DFT results

1. tetragonal ZrFe3Co8Al4 (I4/mmm, no. 139): r2SCAN meta-GGA net spin moment 1.0 μ_B/atom
2. orthorhombic V4MnFe2 (Cmmm, no. 65): r2SCAN meta-GGA density 6.82 g cm⁻³, energy relative to competing phases 39 meV/atom, cohesive energy (E_coh) 4.56 eV/atom, density of states at the Fermi level 0.64 per eV per atom
3. monoclinic SrScAlTiO6 (P2_1, no. 4): r2SCAN meta-GGA atomic volume 11 A^3/atom
4. defect chalcopyrite HgAl2Se4: the RPA on a reaction (on r2SCAN's orbitals) energy cost of releasing solid selenium (RPA) 0.70 eV per Se atom
5. rhombohedral Pt2CrTiO6 (R3, no. 146): the learned potential PET-OMATPES, at its own relaxed structure and not DFT's V0 (MLIP-relaxed structure) 11.06 A^3/atom, E_f (MLIP energies, MLIP-relaxed geometries) -1.473 eV/atom, energy relative to competing phases from a machine-learning potential at its own optimized geometries 386 meV/atom
6. monoclinic CuGaGeP3 (P2_1/c, no. 14): r2SCAN+rVV10 density 4.36 g cm⁻³, energy relative to competing phases 74 meV/atom, cohesive energy (E_coh) 3.84 eV/atom
7. cubic perovskite RbPbCl3: r2SCAN+rVV10 atomic volume 35 A^3/atom
8. monoclinic CdCo2S3 (Cc, no. 9): HSE06 hybrid DFT calculated Eg 2.8 eV
9. (0001)-oriented hexagonal Zr3O surface (P6_3/mmc, no. 194): r2SCAN meta-GGA WF 4.0 eV
10. tetragonal RbAgCl3 (I4/mmm, no. 139): HSEsol calculated Eg 0.0 eV
11. orthorhombic AlGe2N3 (Pca2_1, no. 29): r2SCAN+rVV10 atomic volume 13 A^3/atom
12. orthorhombic MnRu2Se5 (Pca2_1, no. 29): r2SCAN+rVV10 calculated Eg^dir 0.44 eV
13. monoclinic Ti2ON2 (C2/c, no. 15): r2SCAN meta-GGA atomic volume 10 A^3/atom
14. hexagonal CaCuAs (P-6m2, no. 187): r2SCAN meta-GGA formation energy from the elements -0.9 eV/atom
15. VCr2Cu (Cmme): r2SCAN meta-GGA calculated Eg 0.0 eV
16. monoclinic BaZnW2Te6 (C2/m, no. 12): r2SCAN meta-GGA atomic volume 32 A^3/atom
17. orthorhombic TcFe2B (Cmcm, no. 63): r2SCAN meta-GGA density 8.73 g cm⁻³, energy relative to competing phases 43 meV/atom, cohesive energy (E_coh) 5.63 eV/atom, density of states at the Fermi level 0.55 per eV per atom
18. (100)-oriented orthorhombic CoMn2Br6 surface (Pnnm, no. 58): r2SCAN+rVV10 specific surface energy 0.1 J/m2
19. MgPt4Hg3 (I4/mmm): r2SCAN meta-GGA net spin moment 0.0 μ_B/atom
20. cubic Ca3Rh4Sn13 (Pm-3n, no. 223): PBEsol+DMFT at 600 K with a fixed double counting share of the density of states projected onto magnetic ions at the poorer gap edge in dynamical mean-field theory (0 if there is no gap or a wide band sets it) 0.00 %
21. monoclinic CrSnF7 (P2_1, no. 4): r2SCAN+U+rVV10 atomic volume 12 A^3/atom
22. cubic MgFe2O4 (I-43d, no. 220): r2SCAN meta-GGA formation energy from the elements -1.8 eV/atom; vs experiment: MgFe2O4 (Fd-3m): formation enthalpy = -341.4 kcal/mol (298 K)
23. trigonal PaTe2 (P-3m1, no. 164): r2SCAN+rVV10 (remark: the magnetic order is undecided) net spin moment 0.0 μ_B/atom
24. cubic MnO (F-43m, no. 216): r2SCAN+U density 4.46 g cm⁻³, energy relative to competing phases -56 meV/atom; vs experiment: MnO (manganosite, Fm-3m): density = 5.36 g/cm³ (specific gravity of mineral)
25. cubic CdTe: r2SCAN+rVV10 net spin moment 0.0 μ_B/atom
26. ZnAl2S4 (P1): r2SCAN meta-GGA density 2.46 g cm⁻³, energy relative to competing phases 124 meV/atom, cohesive energy (E_coh) 4.00 eV/atom; vs experiment: ZnAl2S4 (wurtzite, P63mc): density = 2.65 g/cm³
27. triclinic SrNi3B3 (P-1, no. 2): r2SCAN meta-GGA G 49 GPa, E 129 GPa
28. rhombohedral ordered GeTe0.25Se0.75 (R3m, no. 160): r2SCAN+rVV10 G 23 GPa, E 58 GPa
29. tetragonal CuNiO2 (I4_1/amd, no. 141): r2SCAN+U atomic volume 10 A^3/atom
30. (01-12)-oriented rhombohedral TaW4C5 surface (R3m, no. 160): r2SCAN meta-GGA specific surface energy 3.2 J/m2
31. monoclinic BaClF5 (P2_1/m, no. 11): r2SCAN meta-GGA energy relative to competing phases 26 meV/atom
32. monoclinic ordered Ba0.5Ca0.5S (C2/m, no. 12): r2SCAN meta-GGA density 3.52 g cm⁻³, energy relative to competing phases 79 meV/atom, cohesive energy (E_coh) 4.87 eV/atom